compound; system; theory; remark; result
atomic Cl adlayer on Mo(321); surface cell area 1.11 nm²; rev-vdW-DF2; a forced packing, past saturation; integral formation energy per adsorbate at 16.2 nm⁻², referred to gaseous Cl₂ -1.68 eV
atomic Cl adlayer on Ru(0001); surface cell area 1.02 nm²; RPBE//rev-vdW-DF2; -; "integral formation energy per adsorbate at 8.8 nm⁻², referred to gaseous Cl₂ -1.64 eV; integral formation energy per adsorbate at 10.8 nm⁻², referred to gaseous Cl₂ -1.32 eV; integral formation energy per adsorbate at 11.8 nm⁻², referred to gaseous Cl₂ -1.22 eV"
layer of Br adatoms on the (111) surface of Al₃Sc with mixed Al-Sc termination; surface cell area 1.16 nm²; r2SCAN+rVV10//rev-vdW-DF2; not checked against measurements; "integral formation energy per adsorbate at 0.9 nm⁻², referred to gaseous Br₂ -2.46 eV; integral formation energy per adsorbate at 1.7 nm⁻², referred to gaseous Br₂ -2.48 eV; integral formation energy per adsorbate at 3.4 nm⁻², referred to gaseous Br₂ -2.42 eV; integral formation energy per adsorbate at 4.3 nm⁻², referred to gaseous Br₂ -2.38 eV; integral formation energy per adsorbate at 5.2 nm⁻², referred to gaseous Br₂ -2.36 eV; integral formation energy per adsorbate at 6.0 nm⁻², referred to gaseous Br₂ -2.31 eV"
adlayer of OH on the Si-terminated (011) surface of MnP-type RhSi (lattice parameters b < a < c); surface cell area 1.58 nm²; r2SCAN+rVV10//rev-vdW-DF2; "not checked against measurements; the surface itself rearranges; lies above a mixture of thinner and denser layers in rev-vdW-DF2"; "adlayer formation energy per adsorbate at 6.3/nm², with gaseous H₂O and H₂ as reference states -1.11 eV; adlayer formation energy per adsorbate at 7.6/nm², with gaseous H₂O and H₂ as reference states -0.98 eV; adlayer formation energy per adsorbate at 10.1/nm², with gaseous H₂O and H₂ as reference states -0.80 eV; adlayer formation energy per adsorbate at 12.6/nm², with gaseous H₂O and H₂ as reference states -0.71 eV"
CH₃C adlayer on the Co(0001) surface; surface cell area 0.85 nm²; r2SCAN+rVV10//rev-vdW-DF2; not checked against measurements; adlayer formation energy per adsorbate at 1.2/nm², with gaseous CH₄ and H₂ as reference states 1.84 eV
adlayer of atomic Si on Si-terminated PtSi(011) (axes b < a < c); surface cell area 1.58 nm²; r2SCAN+rVV10//rev-vdW-DF2; not checked against measurements; "adlayer formation energy per adsorbate at 0.6/nm², with gaseous SiH₄ and H₂ as reference states 0.05 eV; adlayer formation energy per adsorbate at 10.1/nm², with gaseous SiH₄ and H₂ as reference states -0.10 eV; adlayer formation energy per adsorbate at 12.7/nm², with gaseous SiH₄ and H₂ as reference states -0.06 eV; adlayer formation energy per adsorbate at 15.8/nm², with gaseous SiH₄ and H₂ as reference states -0.04 eV"
adsorption layer of (CH₃)₃CN on the (101̄1) facet of epsilon-phase TaN with nitrogen termination; surface cell area 1.96 nm²; optB88-vdW//rev-vdW-DF2; not checked against measurements; "mean energy of formation per adspecies at a surface density of 0.5 nm⁻², relative to CH₄(g), NH₃(g) and H₂(g) 0.38 eV; mean energy of formation per adspecies at a surface density of 1.0 nm⁻², relative to CH₄(g), NH₃(g) and H₂(g) 0.34 eV; mean energy of formation per adspecies at a surface density of 1.5 nm⁻², relative to CH₄(g), NH₃(g) and H₂(g) 0.34 eV; mean energy of formation per adspecies at a surface density of 2.0 nm⁻², relative to CH₄(g), NH₃(g) and H₂(g) 0.35 eV; mean energy of formation per adspecies at a surface density of 2.6 nm⁻², relative to CH₄(g), NH₃(g) and H₂(g) 0.42 eV; mean energy of formation per adspecies at a surface density of 3.1 nm⁻², relative to CH₄(g), NH₃(g) and H₂(g) 0.51 eV"
atomic O adlayer on Ni(111); surface cell area 0.85 nm²; optB88-vdW//rev-vdW-DF2; "not checked against measurements; the surface itself rearranges"; integral formation energy per adsorbate at 14.2 nm⁻², referred to gaseous O₂ -1.62 eV
CHC-covered Mo/N-terminated β-Mo₂N(001) surface; surface cell area 1.08 nm²; rev-vdW-DF2; "not checked against measurements; the surface itself rearranges; the program warned about an electronic state"; "adlayer formation energy per adsorbate at 11.1/nm², with gaseous CH₄ and H₂ as reference states 3.34 eV; adlayer formation energy per adsorbate at 12.0/nm², with gaseous CH₄ and H₂ as reference states 3.44 eV"
an adlayer of atomic Al on Al-terminated Al3Ti(110); 1.4 nm² cell; optB88-vdW//rev-vdW-DF2; not checked against measurements; "average formation energy per adsorbate at a coverage of 0.7 nm⁻², relative to bulk Al 0.00 eV; average formation energy per adsorbate at a coverage of 2.1 nm⁻², relative to bulk Al -0.01 eV; average formation energy per adsorbate at a coverage of 4.3 nm⁻², relative to bulk Al -0.05 eV; average formation energy per adsorbate at a coverage of 6.4 nm⁻², relative to bulk Al -0.04 eV; average formation energy per adsorbate at a coverage of 17.1 nm⁻², relative to bulk Al -0.03 eV"
adlayer of atomic P on Ni-terminated δ-Ni₂Si(100) (axes b < a < c); surface cell area 1.05 nm²; optB88-vdW//rev-vdW-DF2; "not checked against measurements; at best metastable in rev-vdW-DF2"; adlayer formation energy per adsorbate at 17.2/nm², with gaseous PH₃ and H₂ as reference states -0.35 eV
an adlayer of OH on Co/Si-terminated CoSi2(110); 1.21 nm² cell; optB88-vdW//rev-vdW-DF2; "not checked against measurements; the surface itself rearranges"; "adlayer formation energy per adsorbate at 9.9/nm², with gaseous H₂O and H₂ as reference states -0.98 eV; adlayer formation energy per adsorbate at 11.5/nm², with gaseous H₂O and H₂ as reference states -0.97 eV"
C₂H₅ adlayer on the Pt(111) surface; surface cell area 1.29 nm²; RPBE//rev-vdW-DF2; -; "adlayer formation energy per adsorbate at 0.8/nm², with gaseous CH₄ and H₂ as reference states 1.46 eV; adlayer formation energy per adsorbate at 3.1/nm², with gaseous CH₄ and H₂ as reference states 1.53 eV; adlayer formation energy per adsorbate at 3.9/nm², with gaseous CH₄ and H₂ as reference states 1.59 eV; adlayer formation energy per adsorbate at 4.7/nm², with gaseous CH₄ and H₂ as reference states 1.64 eV; adlayer formation energy per adsorbate at 5.4/nm², with gaseous CH₄ and H₂ as reference states 1.72 eV; adlayer formation energy per adsorbate at 6.2/nm², with gaseous CH₄ and H₂ as reference states 1.94 eV"
atomic Mo adlayer on Si-terminated tetragonal MoSi₂(112); surface cell area 1.24 nm²; RPBE//rev-vdW-DF2; not checked against measurements; "average formation energy per adsorbate at a coverage of 0.8 nm⁻², relative to bulk Mo 0.48 eV; average formation energy per adsorbate at a coverage of 3.2 nm⁻², relative to bulk Mo 0.41 eV; average formation energy per adsorbate at a coverage of 4.8 nm⁻², relative to bulk Mo 0.38 eV; average formation energy per adsorbate at a coverage of 6.5 nm⁻², relative to bulk Mo 0.44 eV; average formation energy per adsorbate at a coverage of 17.7 nm⁻², relative to bulk Mo 0.52 eV; average formation energy per adsorbate at a coverage of 19.4 nm⁻², relative to bulk Mo 0.54 eV"
an adlayer of atomic H on Al-terminated NiAl(100); 1.0 nm² cell; rev-vdW-DF2; not checked against measurements; "integral formation energy per adsorbate at 14.1 nm⁻², referred to gaseous H₂ -0.24 eV; integral formation energy per adsorbate at 16.1 nm⁻², referred to gaseous H₂ -0.21 eV; integral formation energy per adsorbate at 20.1 nm⁻², referred to gaseous H₂ -0.14 eV; integral formation energy per adsorbate at 23.1 nm⁻², referred to gaseous H₂ -0.08 eV"
atomic C adlayer on Rh(211); surface cell area 1.07 nm²; optB88-vdW//rev-vdW-DF2; "the surface itself rearranges; at best metastable in rev-vdW-DF2"; adlayer formation energy per adsorbate at 15.9/nm², with gaseous CH₄ and H₂ as reference states 2.07 eV